First-principles data

O vacancy near the interface of m-HfO₂(001) on a-SiO₂, depth 1.5 Å into m-HfO₂ measured from interface 1, 3 Hf neighbours | HISS (remark: one site in one model; shallow levels aren't counted) | thermodynamically stable charge state at EF = E_VBM of monoclinic HfO₂: 2 e | defect charge state favoured when the Fermi level sits at the conduction-band minimum of m-HfO₂: -1 e